* (11-20)-oriented wurtzite CdS surface (space group P6_3mc), 6.2 Å thick film: PET-OMat-S (machine-learned potential) surface energy 0.34 J m-2
* (110)-oriented rock-salt HfN surface, 6.4 Å thick film: PBEsol surface energy 3.09 J m-2
* (110)-oriented PbInTe2 surface (space group P4/mmm), 12.6 Å thick film: PBE (remark: doubtful: it includes the strain energy of another functional's geometry) surface energy 0.10 J m-2
* (110)-oriented MoTiGe2Si2 surface (space group F222), 6.3 Å thick film: r2SCAN (remark: doubtful: it includes the strain energy of another functional's geometry) surface energy 1.97 J m-2
* (100)-oriented FeB-type HfSi surface, 10.4 Å thick film: PW91 (remark: doubtful: it includes the strain energy of another functional's geometry) surface energy 2.39 J m-2
* (100)-oriented Nb4CN2 surface (space group I-4m2), 10.9 Å thick film: PBE (remark: doubtful: it includes the strain energy of another functional's geometry) surface energy 1.61 J m-2
* (0001)-oriented alpha-Ti surface, 4.6 Å thick film: WC (remark: doubtful: it includes the strain energy of another functional's geometry) surface energy 2.03 J m-2 [experiment: Ti (P63/mmc): mean surface energy = 1.7 J/m²]
* Sb4SeTe5 (space group C2/m), (010) surface, 4.2 Å film: PBE (remark: doubtful: it includes the strain energy of another functional's geometry) surface energy 0.24 J m-2
* CoNi2Si6 (space group P-3m1), (11-20) surface, 3.8 Å film: SevenNet-l3i5 (machine-learned potential) surface energy 1.41 J m-2
* (110)-oriented ZnMgO2 surface (space group P4/mmm), 6.4 Å thick film: LDA (remark: doubtful: it includes the strain energy of another functional's geometry) surface energy 1.08 J m-2
* (11-20)-oriented InCdScO4 surface (space group R3m), 8.7 Å thick film: MACE-MPA-0 (machine-learned potential) surface energy 0.93 J m-2
* (11-20)-oriented ZrBaPI surface (space group R3m), 8.1 Å thick film: PBEsol surface energy 0.58 J m-2